DFT results

- tetragonal ordered Y<sub>3</sub>Ru<sub>2</sub>Zn<sub>0.5</sub>Cd<sub>0.5</sub> in P4/mmm, No. 123, superlattice with a 1 + 1 repeat: r²SCAN (remark: doubtful: differences from other cells or methods may come from unequal k-meshes, smearings or other settings) Zn–neighbour distance averaged over the 14 closest atoms 3.244 angstrom, Cd–neighbour distance averaged over the 14 closest atoms 3.406 angstrom